Computed values

formula	space group	case	functional	remark	result
ZnSe	No. 225	+2% biaxial strain in the (001) plane	DFT-r2SCAN	-	D(E) averaged from about 0.2 eV below to about 0.2 eV above EF 0.280 states/eV per atom; mean carrier speed at the Fermi energy 4.033 10⁵ m/s; E_strained − E_unstrained 5.797 meV per atom; mean in-plane stress (negative in compression) 2.363 GPa
Se4I4Br3Cl	No. 1	-	HSE06+D3(BJ)	-	mean atomic volume 35 Å3/atom
CaLaNi2Si4	No. 38	+3% biaxial strain in the (100) plane	DFT (LDA)	-	D(E) averaged from about 0.2 eV below to about 0.2 eV above EF 0.450 states/eV per atom
TlCdRhCl6	P312	-1% biaxial strain in the (10-10) plane	DFT-PBEsol	-	frequency of the lowest Γ-point optical mode (negative values denote imaginary frequencies) 28.24 cm⁻¹
Cu2InGaSe2Te2	No. 5	+3% biaxial strain in the (001) plane, other dimensions held	DFT-r2SCAN	without LO-TO splitting	top zone-centre optical mode 195 cm⁻¹
Sr2CaO3	No. 164	-	DFT-r2SCAN	-	lattice parameter along the a axis 3.569 Å; unit cell dimension c 8.763 Å; density ρ 4.523 g/cm3; mean NN distance 2.511 Å
K2TiRuO6	No. 38	-	DFT-PBEsol	-	frequency of the lowest Γ-point optical mode (negative values denote imaginary frequencies) 76.45 cm⁻¹
Sn2ZnSSe2	No. 156	-	DFT-PBEsol	-	formation enthalpy -0.4 eV per atom
CuAlBi	No. 186	-	DFT-HSE06	-	mean atomic volume 22 Å3/atom
AcHgO6I	No. 149	-3% biaxial strain in the (0001) plane	DD-PBE0+SOC	-	calculated Eg 4.1 eV
Mg2HgO3	No. 166	-	DFT (LDA)	-	me* 0.38 m0
MoRuRhSi	No. 139	-	AM05	-	D(E) averaged from about 0.4 eV below to about 0.4 eV above EF 0.420 states/eV per atom